| Compound | Space group | Method | Result |
|---|---|---|---|
| CuPuBr$_6$ | C2/m | r2SCAN+rVV10 | m$_e$* (2° from [101]) 1.8 m_e; electron effective mass along the b axis 7.3 m_e; m$_e$* (2° from [10$\bar{1}$]) 23 m_e |
| BaYb$_2$CoO$_5$ | Pnma | r2SCAN+U | electron effective mass along c 7.7 m_e; electron effective mass along the b axis 17 m_e |
| Na4PbGe2Se6 | C2 | r2SCAN+rVV10 | electron effective mass along the b axis 0.31 m_e; electron effective mass m$_e$* at 5° from a 0.33 m_e; electron effective mass at 5° from c* 1.0 m_e |
| GeCl$_4$ | P2$_1$/c | r2SCAN+rVV10 | electron effective mass along [101] 1.1 m_e; electron effective mass along the b axis 1.7 m_e; electron effective mass along [10$\bar{1}$] 1.7 m_e |